Calculated properties

| compound | system | theory | remark | common logarithm of the limiting high-pressure reaction probability per collision at 100 °C | common logarithm of the limiting high-pressure reaction probability per collision at 200 °C | common logarithm of the limiting high-pressure reaction probability per collision at 300 °C | common logarithm of the limiting high-pressure reaction probability per collision at 400 °C |
|---|---|---|---|---|---|---|---|
| metathesis reaction WH(O)2Cl + SiH4 → WH2(O)2 + SiH3Cl in the gas phase | - | transition-state theory with Eckart tunneling on ωB97M-V//ωB97X-D3(BJ) | not checked against measurements | -18.0 | -15.1 | -13.2 | -11.8 |
| oxidative addition Pt(CH2CHCH2)2(g) + HCl(g) → PtH(CH2CHCH2)2Cl(g) | - | transition-state theory with Eckart tunneling on ωB97M-V//ωB97X-D3(BJ) | this method missed its lab check on rates; may be far slower at low pressure | -16.4 | -13.7 | -11.9 | -10.7 |
| gas-phase metathesis (C5H5)Ru(CO)₂(C₂H₅) + BCl3 → (C5H5)Ru(CO)₂Cl + BCl2CH2CH3 | - | transition-state theory with Eckart tunneling on ωB97M-V//ωB97X-D3(BJ) | not checked against measurements | -10.4 | -9.5 | -8.9 | -8.5 |
| gas-phase reaction RuO4 + SiCl(OSiH3)3 → RuO3(OSi(OSiH3)3)Cl | second reactant: a molecular model of a chloride; surface modeled: silica | transition-state theory with Eckart tunneling on ωB97M-V//ωB97X-D3(BJ) | not checked against measurements | -24.8 | -20.8 | -18.2 | -16.3 |
| metathesis reaction Ga(CH3)3 + GeH4 → GaH(CH3)2 + GeH3CH3 in the gas phase | - | transition-state theory with Eckart tunneling on ωB97M-V//ωB97X-D3(BJ) | not checked against measurements | -23.9 | -19.8 | -17.1 | -15.1 |
| gas-phase reaction of copper N,N'-dimethylacetamidinate, Cu(Me-amd), with atomic chlorine to form Cu(CH3NC(CH3)NCH2) and HCl | Me-amd: N,N'-dimethylacetamidinate | transition-state theory with Eckart tunneling on ωB97M-V//ωB97X-D3(BJ) | not checked against measurements; in ωB97M-V at 300 °C it's limited by collisions, so only an upper bound; overstated, as the saddle lies below the reactants; the pair may be trapped as a complex | 0.0 | 0.0 | 0.0 | 0.0 |
| gas-phase abstraction ScCp2Cl + SiH3 → ScCp2 + SiH3Cl | - | transition-state theory with Eckart tunneling on ωB97M-V//ωB97X-D3(BJ) | not checked against measurements; overstated, as the saddle lies below the reactants | -2.9 | -3.3 | -3.6 | -3.9 |
| metathesis reaction MoO2(CH3)Cl + Al(CH3)3 → MoO2(CH3)2 + Al(CH3)2Cl in the gas phase | - | transition-state theory with Eckart tunneling on ωB97M-V//ωB97X-D3(BJ) | not checked against measurements; part of the path wasn't followed, so the barrier may be higher; overstated, as the saddle lies below the reactants | -0.2 | -1.1 | -1.9 | -2.4 |
| oxidative addition PtCl2(CO)(g) + PH3(g) → PtH(PH2)Cl2(CO)(g) | - | transition-state theory with Eckart tunneling on ωB97M-V//ωB97X-D3(BJ) | this method missed its lab check on rates; in ωB97M-V at 300 °C it's limited by collisions, so only an upper bound; overstated, as the saddle lies below the reactants; may be far slower at low pressure; the pair may be trapped as a complex | 0.0 | 0.0 | 0.0 | 0.0 |
| gas-phase protolysis Mo(CH2CHCH2)Cp(CO)2 + HN(CH3)2 → Mo(N(CH3)2)Cp(CO)2 + CH3CHCH2 | - | transition-state theory with Eckart tunneling on ωB97M-V//ωB97X-D3(BJ) | this method missed its lab check on rates | -21.4 | -18.2 | -16.0 | -14.5 |
| metathesis reaction NbBr5 + BCl3 → NbBr4Cl + BBrCl2 in the gas phase | - | transition-state theory with Eckart tunneling on ωB97M-V//ωB97X-D3(BJ) | not checked against measurements | -7.5 | -7.1 | -6.8 | -6.6 |
| formation of Ru(SiCl3)Cl(CO)3 from RuCl2(CO)3 and SiCl2 via gas-phase insertion | - | transition-state theory with Eckart tunneling on ωB97M-V//ωB97X-D3(BJ) (ωB97X-V for some structures) | this method missed its lab check on rates; in ωB97M-V at 300 °C it's limited by collisions, so only an upper bound; overstated, as the saddle lies below the reactants; may be far slower at low pressure | 0.0 | 0.0 | 0.0 | 0.0 |